Formula; Symmetry; Theory; Result
Li3V2(PO4)3; P21/c; r2SCAN+U; "hole mass (at 8° from c) 16 m_e; hole mass (at 8° from the normal to the bc plane) 20 m_e; hole mass (along b) 20 m_e"
VF₄ (vanadium tetrafluoride); C2/m, #12; r2SCAN+U+rVV10; hole mass (along b) 2.8 m_e
Sr3Co2O6; C2/c; r2SCAN+U; "hole mass (at 32° from the normal to the bc plane) 3.2 m_e; hole mass (along b) 10 m_e; hole mass (at 32° from c) 16 m_e"
V₂O₃F₃; P1, #1; r2SCAN+U; hole mass (at 26° from [01−1]) 16 m_e
RbK3S2; Pmc21; r2SCAN+rVV10; "hole mass (along a) 1.9 m_e; hole mass (along c) 6.9 m_e; hole mass (along b) 17 m_e"
NaSr₂CmTi₄O₁₂; P4̄2m, #111; r2SCAN; "hole mass (in the ab plane) 4.5 m_e; hole mass (along c) 1.8 m_e"
BiSc(PO₄)₂; P3̄m1, #164; r2SCAN; "hole mass (in the ab plane) 3.0 m_e; hole mass (along c) 15 m_e"
Li2MnGeO4; Pmn21; r2SCAN+U; "hole mass (along a) 13 m_e; hole mass (along c) 23 m_e; hole mass (along b) 27 m_e"
Ca₂Sb₂O₅; Pnma, #62; r2SCAN; "hole mass (along c) 0.24 m_e; hole mass (along b) 1.4 m_e; hole mass (along a) 25 m_e"
ordered Rb₁.₅Li₀.₅Se; Ibam, #72; r2SCAN+rVV10; "hole mass (along c) 1.1 m_e; hole mass (along a) 5.2 m_e; hole mass (along b) 15 m_e"
HgSbF₆; P4₂/mcm, #132; r2SCAN; "hole mass (in the ab plane) 3.4 m_e; hole mass (along c) 5.1 m_e"
LaSeCl; Pnma, #62; r2SCAN+rVV10; "hole mass (along c) 0.48 m_e; hole mass (along b) 1.4 m_e; hole mass (along a) 2.6 m_e"
Bi₂S₃ (bismuth trisulfide); R3̄m, #166; r2SCAN+rVV10; "hole mass (in the ab plane) 0.62 m_e; hole mass (along c) 1.4 m_e"
MgVP₂O₇; P1̄, #2; r2SCAN+U; "hole mass (at 12° from [1−10]) 31 m_e; hole mass (along [110]) 47 m_e"
C₁₂H₇CuN₆O₂; P2₁, #4; r2SCAN+rVV10; hole mass (along a) 6.8 m_e
Ca₂MgAl₂Si₃O₁₂; P1, #1; r2SCAN; "hole mass (at 2° from [111]) 6.8 m_e; hole mass (at 13° from [1−10]) 18 m_e; hole mass (at 9° from [10−1]) 36 m_e"
CeOF₂; P4/mmm, #123; r2SCAN; "hole mass (in the ab plane) 18 m_e; hole mass (along c) 0.45 m_e"
Ag₂HgSnSeS₃; Cm, #8; r2SCAN+rVV10; "hole mass (along b) 0.30 m_e; hole mass (at 5° from the normal to the ab plane) 0.98 m_e; hole mass (at 5° from a) 3.6 m_e"
CuCd₂InS₄; I4̄2m, #121; r2SCAN; "hole mass (in the ab plane) 1.3 m_e; hole mass (along c) 1.2 m_e"
MgMn2F6; P42/mnm; r2SCAN+U; "hole mass (in the ab plane) 2.9 m_e; hole mass (along c) 30 m_e"
Cs3InSb2; Ibam; r2SCAN+rVV10; "hole mass (along a) 1.2 m_e; hole mass (along c) 1.4 m_e; hole mass (along b) 4.2 m_e"
RbAgF4; I4/mcm; r2SCAN; "hole mass (in the ab plane) 4.9 m_e; hole mass (along c) 22 m_e"
CaReN3; C2/c; r2SCAN; "hole mass (at 13° from a) 2.9 m_e; hole mass (along b) 3.5 m_e; hole mass (at 13° from the normal to the ab plane) 3.6 m_e"
BaCaTi2O6; Amm2; r2SCAN; "hole mass (along a) 0.97 m_e; hole mass (along b) 1.1 m_e"
RbSnSe₂S; P1̄, #2; r2SCAN+rVV10; "hole mass (along [111]) 0.63 m_e; hole mass (at 13° from [1−11]) 3.3 m_e; hole mass (at 16° from [10−1]) 4.5 m_e"
Rb₃Mn₂Br₅Cl₂; I4/mmm, #139; r2SCAN+U+rVV10; "hole mass (in the ab plane) 5.2 m_e; hole mass (along c) 8.5 m_e"
Co3(BO3)2; P21212; r2SCAN+U; "hole mass (along a) 14 m_e; hole mass (along c) 26 m_e; hole mass (along b) 27 m_e"
LuOBr (lutetium oxybromide); R3̄m, #166; r2SCAN+rVV10; "hole mass (in the ab plane) 1.2 m_e; hole mass (along c) 7.1 m_e"
Y₂CuTiS₅; Cmc2₁, #36; r2SCAN; "hole mass (along a) 1.2 m_e; hole mass (along c) 9.3 m_e"
LaYV₂O₈; I4̄m2, #119; r2SCAN; "hole mass (in the ab plane) 2.4 m_e; hole mass (along c) 4.5 m_e"
BaMg(CO₃)₂ (barium magnesium carbonate); R3̄, #148; r2SCAN; "hole mass (in the ab plane) 1.8 m_e; hole mass (along c) 41 m_e"
MgGaVO4; P4122; r2SCAN+U; "hole mass (in the ab plane) 20 m_e; hole mass (along c) 6.5 m_e"